Computed values

When AuRuV2O7 (#5) is calculated with optB88-vdW (remark: doubtful), the density of states within about 0.4 eV of the Fermi level is 0.344 states/eV per atom and the spin polarisation near the Fermi level is -56.98 %.